Al2Cu2IrPtTi2 in P-4m2, No. 115; r2SCAN; cell volume per atom: 14.1 Å³/atom
Ba4InO in I4_1/a, No. 88; r2SCAN; Ba 5d projected DOS at the Fermi level (states/eV per Ba atom): 0.61; In 5s projected DOS at the Fermi level (states/eV per In atom): 0.020; In 5p projected DOS at the Fermi level (states/eV per In atom): 0.91; O 2p projected DOS at the Fermi level (states/eV per O atom): 0.049
Co2Ni5Pt2 in C2/m, No. 12; r2SCAN; mean net atomic charge of Co from Bader analysis: 0.41 e; mean net atomic charge of Ni from Bader analysis: 0.11 e; mean net atomic charge of Pt from Bader analysis: -0.68 e
F6InLiNa2 in P2_1/c, No. 14; r2SCAN; valence-band separation Ev1 − Ev2: 0.00 eV
CuIn3Pd4 in P4/mmm, No. 123; r2SCAN; interband ε2 at 3 eV: 7.1; interband ε2 at 5 eV: 7.1
Ag3Ca4Ga in Pmm2, No. 25; r2SCAN; average atomic basin volume of calcium from Bader analysis: 16.2 Å³; average atomic basin volume of silver from Bader analysis: 37.0 Å³; average atomic basin volume of gallium from Bader analysis: 36.4 Å³
Ir6MnV in P4/mmm, No. 123, 193Ir Mössbauer spectrum; r2SCAN; ⟨δ⟩ relative to Ir metal: 0.60 mm/s
I6Na3Y in C2, No. 5; r2SCAN+rVV10; mh at 5° to the (001) plane normal: 0.95 m₀; hole effective mass at 5° from the a axis: 2.5 m₀; hole effective mass along the b axis: 3.4 m₀
AgNa3Te6U2 in C2/m, No. 12; r2SCAN+rVV10; maximum spin moment within an atomic sphere: 2.25 Bohr magnetons
AcNaPb2S4 in I4/mmm, No. 139; r2SCAN shifted to the HSE06 gap+SOC; refractive index for 589 nm light polarised normal to the c axis: 3.50; refractive index n in the crystallographic c direction at λ = 589 nm: 3.60
La2MgIr3Sn4 in P-4m2; r2SCAN; calculated Eg (with SOC): 0.00 eV
Hf3Mn2Ru in Cmmm; r2SCAN; principal EFG component Vzz at the Ru site: -1.25 ×10²¹ V/m²; Ru-site field-gradient asymmetry parameter: 0.34; Ru NQCC (absolute value): 13.9 MHz; frequency of the uppermost Ru NQR line: 4.09 MHz